Computed values

With LDA, we obtain for hexagonal Zr4TlCdC2 [P-6m2, No. 187] (remark: doubtful: it includes the strain energy of another functional's geometry) a formation energy per atom of -0.67 eV/atom.